the TiCoPt (101) surface [Cmcm] was studied in r²SCAN, where its surface energy equals 2.14 J m⁻².
the Mg3MoN4 (110) surface [Pmn21] was studied in r²SCAN, where its surface energy equals 1.28 J m⁻².
Within r²SCAN, the Ho3Fe2Ge4 (100) surface [C2/m] is found to have a surface energy of 1.32 J m⁻².
Within r²SCAN+rVV10, the InAl2Sb3 (010) surface [Cc] is found to have a surface energy of 0.66 J m⁻².
Within PBEsol, the c-BAs (211) surface (remark: may be polar) is found to have a surface energy of 1.91 J m⁻².
Within r²SCAN, the double perovskite Sr2AlNbO6 (110) surface is found to have a surface energy of 1.46 J m⁻².
Within r²SCAN, the Be2Si2As3P (101) surface [C2] is found to have a surface energy of 1.10 J m⁻².
Within r²SCAN, the SrZnO2 (012) surface [Pnma] is found to have a surface energy of 1.10 J m⁻².
Within r²SCAN, the Hf4NiGa (221) surface [P4/mcc] is found to have a surface energy of 2.11 J m⁻².
Within r²SCAN+rVV10, the (001) surface of KHS3 [P21] is found to have a surface energy of 0.28 J m⁻².
The (010) surface of Ni3B [Pnma] (no spin) was studied in r²SCAN, where its surface energy equals 2.66 J m⁻².
Within r²SCAN, the (411) face of Ga-1212 (Sr2YCu2GaO7) (remark: may be polar) is found to have a surface energy of 1.13 J m⁻².